hydroxylated monoclinic ZrO2(-111), with 4.5 bridging OH per nm², F atom (bonded to C; one of 3 alike) of intact adsorbed CF3COOH, coverage 0.75 per nm² / HSE06 ΔSCF on r2SCAN+rVV10 geometries (remark: not checked against measurements; at best metastable, as a reacted form is lower; a bond of the surface opens) / F 1s core-electron binding energy shift (ΔCEBE) relative to F bound to C in an isolated CF3COOH molecule -1.94 eV
HfO2(001) (monoclinic, fluorinated, bridging F: 7.6 nm⁻²), F atom (bonded to Hf of the surface; F-surface Hf 1.90 Å) of reacted NF3 (split into NO (with O from the slab, with no bond to the surface) and 3 × F (on Hf)), θ = 0.95 nm⁻² / PBEsol ΔSCF on r2SCAN+rVV10 geometries (remark: not checked against measurements; one of several forms of this termination; the surface is metastable, as it has a lower form; other products may be lower) / F 1s core-electron binding energy shift (ΔCEBE) relative to F bound to N in an isolated NF3 molecule -5.02 eV